Simulation summary

Compound; Space group; Case; Method; Formation energy E_f [eV]
Al₃BAs₄; R3m, rhombohedral; V_As (q = 0) (site 4 of 4), supercell size: 32 atoms, reference: pure elements; MACE-MPA-0+D3(BJ) (machine-learned potential); 2.85